Calculated properties

compound	case	method	remark	result
wurtzite AlN doped with 16.7% Sc on the cation sites	(0001) thin film under -1% biaxial strain, one quasirandom Al₄₀Sc₈N₄₈ supercell	r²SCAN+rVV10	this method missed its lab check	ε_∞ perpendicular to c 4.58; high-frequency relative permittivity ε_∞ along c 4.79
amorphous SiO2 with 4.1 OH per nm²	etch step (*O)2Si(OH)2 + H2O(g) → (*O)Si(OH)3 + *OH (H2O breaking the Si-O back bond, with a neighbouring group of the surface as the proton's relay; once the site has reacted with 1 H2O), at the Si that starts bonded to O at 1.62, O at 1.63, O at 1.63 and O at 1.64 Å, whose 1.64 Å bond breaks, 1.45 nm² cell	r²SCAN+rVV10	one patch of a glass that a learned potential made; one site of one small amorphous model; the surface is metastable, as it has a lower form	zero-point energy term ΔZPE in the reaction barrier from the adsorbed state -0.10 eV; vibrational zero-point correction to the saddle-point energy relative to the infinitely separated reactants 0.01 eV; zero-point vibrational energy (ZPVE) correction to the pre-reaction adsorption energy 0.11 eV; ΔE_ZPE for forming the product from the separated reactants 0.09 eV